According to hybrid DFT (HSE06), a H interstitial defect in orthorhombic Ag$_2$SnSeS$_2$ (Cmc2$_1$) has an ε(+/0) − E$_v$ of 1.03 eV and an E$_c$ − ε(+/0) of 0.01 eV.
At the hybrid DFT (HSE06) level, Be on B's site next to Si on B's site in cubic BAs (F-43m) shows a pairing energy (energy cost of separating the pair) for Fermi energy at the valence band edge of 0.49 eV, a pairing energy (energy cost of separating the pair) for Fermi energy at mid-gap of 0.49 eV, a pairing energy (energy cost of separating the pair) for Fermi energy at the conduction band edge of 0.49 eV and a pairing energy (energy cost of separating the pair) for neutral defects of 2.32 eV.
According to DFT (r2SCAN), a randomly mixed alloy of Sn$_{0.881}$Ti$_{0.119}$O$_2$ (P4$_2$/mnm) has a formation energy of -2.0 eV atom⁻¹.
At the DFT (r2SCAN) level, a random alloy of Fe0.75Mn0.25B4 (Pnnm) shows a ⟨d$_{NN}$(Fe–B)⟩ of 2.14 Å and a ⟨d$_{NN}$(Mn–B)⟩ of 2.14 Å.
At the DFT (r2SCAN) level, dilute-limit In incorporation in tetragonal titanium aluminum carbide (Ti$_8$AlC$_4$) (I4/m) (remark: it replaces Al) shows an enthalpy of solution at saturation of -0.31 eV and a solute misfit volume of 3.3 Å³ per solute atom.
According to DFT (r2SCAN), tetragonal YCuOTe (001) (P4/nmm) (top layer half a layer of Cu, then Te, from the bulk band edges) has an ionization energy of 4.8 eV.
At the DFT (r2SCAN) level, F replacing C adjacent to vanadium replacing Si in 4H-silicon carbide (remark: F_C–V_Si(+4) may not be converged) shows a pairing energy (energy cost of separating the pair) for (F$_{C}$–V$_{Si}$)$^{4+}$ from F$_{C}^{3+}$ + V$_{Si}^{+}$ of -0.24 eV.
At the r2SCAN+rVV10 level, a (101)-oriented surface of Hg1 Rb2 Sn1 Te4 (No. 121) (top layer half a plane of RbSn, then Te, from the bulk band edges) shows an ionization energy of 4.6 eV.
At the DD-RSH-CAM level, a Hf interstitial in triclinic HZO (P$\bar{1}$) (remark: further charges may be stable) shows a zero-phonon line (ZPL) for hole capture at q = +3 of 3.81 eV, a d$_{FC}$ (hole capture, initial charge state +3) of 0.96 eV, a luminescence peak if a centre of charge +3 captures a hole radiatively of 2.85 eV and a 300 K emission peak width (FWHM) for capture of a VBM hole by the +3 charge state of 0.64 eV.
According to DFT (r2SCAN), a neutral Ge vacancy defect in triclinic strontium germanate (P$\bar{1}$) (Wyckoff 2i, x = 0.0, y = 0.5, z = 0.75, germanium-rich growth) has a defect formation energy (no ionic relaxation) of 11.74 eV and a net magnetic moment change Δμ of 2 μ_B.
According to DFT (r2SCAN), a dilute Bi solute in L12 FeNi3 (Pm-3m) (remark: it replaces Fe) has an enthalpy of solution at saturation of 1.67 eV and a solute misfit volume of 11.8 Å³ per solute atom.
According to DFT (r2SCAN), a random alloy of Cu2CdSiSe3.583S0.417 (Pmn21) has a mean atomic volume of 22 Å^3/atom.
At the r2SCAN+rVV10 with HSE06 band edges level, vanadium replacing Ca in monoclinic calcium lanthanum silver telluride (CaLaAgTe$_3$) (P2$_1$/m) (remark: further charges may be stable) shows a ZPL energy for electron capture by the +1 charge state of 1.08 eV, a d$_{FC}$ (electron capture, initial charge state +1) of 0.18 eV, an average vibrational quantum for electron capture by a centre of charge +1 of 15 meV, a Huang–Rhys factor (lower bound) for electron capture in the +1 charge state of 12.6, a classical barrier for electron capture by multiphonon emission at a center of charge +1 of 1.08 eV and a luminescence band maximum for radiative capture of an electron by the defect with charge +1 of 0.89 eV.
At the DFT (r2SCAN) level, tetragonal Sr$_2$Cu$_2$CoO$_2$Se$_2$ (101) (I4/mmm) (top layer half a layer of Sr, then O, from the bulk band edges) shows an ionization energy of 2.6 eV.
At the DFT (r2SCAN) level, hexagonal intermetallic LiYGa$_4$ (0001) (P$\bar{6}$m2) (top layer Ga, then Ga and Y) shows a workfunction of 4.3 eV.
According to PBE0, F replacing O adjacent to Si replacing In in c-indium oxide has a pairing energy (energy cost of separating the pair) for (F$_{O}$–Si$_{In}$)$^{2+}$ from F$_{O}^{+}$ + Si$_{In}^{+}$ of 0.21 eV.
At the r2SCAN+rVV10 level, a neutral N vacancy defect in orthorhombic Ca$_4$AsNTe (Cmcm) (nitrogen chemical potential at its upper limit) shows a defect formation energy (no ionic relaxation) of 4.02 eV.
According to hybrid DFT (HSE06), migration of the Mg interstitial in ordered crystalline IGZO (P2/m) (q = +2) has a migration energy along [0 1 0] of 0.88 eV.
At the hybrid DFT (HSE06) level, the (010) surface of AgMoO2(PO4) (P21/c) (ending in Ag over O and AgO, from the bulk band edges) shows an ionization energy of 8.0 eV.
According to r2SCAN+rVV10 with HSE06 band edges, a P vacancy defect in monoclinic barium indium phosphide (Ba$_3$In$_2$P$_4$) (C2/c) (frac. coords [0.16, 0.09, 0.57], Wyckoff symbol 8f) has a 300 K emission peak width (FWHM) for capture of a VBM hole by the 0 charge state of 0.33 eV.
At the DFT (r2SCAN) level, a randomly mixed alloy of La$_{0.75}$Sc$_{0.25}$VO$_4$ (I4$_1$/amd) shows a mean atomic volume of 14 Å^3/atom.
According to r2SCAN+U, the (01$\bar{1}$2) surface of rhombohedral strontium calcium manganese oxide (Sr$_3$CaMnO$_6$) (R$\bar{3}$c) (top layer half a layer of SrCa, then O) has a sphere-integrated magnetic moment of the topmost manganese atoms of 2.61 μ_B.
At the DFT (r2SCAN) level, tetragonal intermetallic YCoGa$_5$ (101) (P4/mmm) (top layer half a layer of Y, then Ga) shows a Δz of surface Y (positive away from the slab center) of -0.07 Å.
According to r2SCAN+rVV10 with HSE06 band edges, a Zn vacancy defect in rhombohedral potassium zinc arsenide (K$_4$ZnAs$_2$) (R$\bar{3}$m) (growth conditions giving the lowest defect formation energy) has a formation energy (E$_F$ = E$_g$/2) of 0.79 eV.
According to DFT (r2SCAN), a substitutional As atom adjacent to a Si interstitial in silicon-I has an ε(3+/+) − E$_v$ of -0.03 eV.
According to DFT (r2SCAN), the (0001) surface of hexagonal calcium copper antimonide (CaCuSb) (P6$_3$/mmc) (top layer half a layer of Ca, then CuSb) has a workfunction of 1.4 eV.
According to hybrid DFT (HSE06), orthorhombic La$_5$CuTi$_2$O$_7$S$_5$ (100) (Pnma) (top layer S, then O, from the bulk band edges) has an electron affinity χ of 2.8 eV.
According to r2SCAN with HSE06 band edges, N on O's site in Ca2(Se2O5)(SeO3) (P-1) (site 2i at 0.25 0.07 0.96) has a ZPL energy for electron capture by the 0 charge state of 2.61 eV, a d$_{FC}$ (electron capture, initial charge state 0) of 1.34 eV, an average vibrational quantum for electron capture by a centre of charge 0 of 47 meV, a classical barrier for electron capture by multiphonon emission at a center of charge 0 of 0.30 eV, a luminescence band maximum for radiative capture of an electron by the defect with charge 0 of 1.27 eV and an emission FWHM at room temperature for electron capture in charge state 0 of 0.70 eV.
According to r2SCAN+U, the (001) surface of anapaite (Ca$_2$Fe(PO$_4$)$_2$·4H$_2$O) (top layer O, then OH) has a Δz of surface O (positive away from the slab center) of -0.04 Å.
At the DFT (r2SCAN) level, the (001) surface of orthorhombic calcium germanide (CaGe) (Cmcm) (top layer CaGe, then CaGe) shows a mean in-plane tensile surface stress of 1.9 N/m.
According to hybrid DFT (HSE06), monoclinic CaMgGe$_2$O$_6$ (001) (C2/c) (top layer 2 O, then O, from the bulk band edges) has an ionization energy of 7.3 eV.
According to DFT (r2SCAN), the (100) surface of Ba3Bi2(PO4)4 (C2/c) (ending in Ba over O, from the bulk band edges) has an electron affinity χ of 1.4 eV.